Simulation summary

| Crystal | Space group | Functional | Mass per unit volume [g/cm3] | Cohesive energy per atom [eV/atom] |
|---|---|---|---|---|
| Be₃SiO₅ | P2₁ | DFT (r2SCAN) | 3.03 | 6.28 |